Calculated properties

* S₈Ti₃Zr in P1, triclinic: DFT (PBEsol) average volume per atom 18 Å^3/atom
* L12 Fe₃Pt, +1.2% biaxial strain in the (110) plane: DFT (r2SCAN) net magnetic moment μ 2.3 μB per atom [measured: unstrained Fe3Pt (Cu3Au (L1_2) type, ordered, Pm-3m): saturation moment per atom 2.2 μB (extrapolated to 0 K, magnetization)]
* I₅LiSn₂ in C2, monoclinic, +1% uniaxial strain along [100]: HSE12s+SOC calculated direct band gap 1.746 eV
* Be2ZnCdSe4 in I-4: hybrid DFT (HSE06) calculated band gap Eg 3.2 eV
* Al₂Co₃Cu in P4mm, tetragonal, -3% biaxial strain in the (001) plane: MACE-MPA-0 (machine-learned potential) (remark: without LO-TO splitting) highest-frequency Γ mode without LO–TO splitting 285 1/cm
* AlS in P6₃/mmc, hexagonal: PET-OMat-S+D3(BJ) (machine-learned potential) (remark: without LO-TO splitting) highest-frequency Γ mode without LO–TO splitting 498 1/cm
* F₂O₆P₂Ti in P3̄m1, trigonal: SevenNet-l3i5+D3(BJ) (machine-learned potential) softest optical mode frequency at q = 0 (negative if unstable) -37.61 1/cm
* Na2BiOF5 in I4mm: PBE0 average volume per atom 18 Å^3/atom